bare Si(001) slab with the (2×1) reconstruction, band of the antisymmetric Si-Cl stretch of Cl bonded to Si (one mode per cell) at the reacting site after the step SiH2Cl2(g) → SiHCl2* + H* (at the two atoms of one dimer (bare Ge and bare Ge)), slab model with a cell area of 2.4 nm² by rev-vdW-DF2 (remark: the product may have lower forms) => mean bond distance of the stretching bonds 2.068 angstrom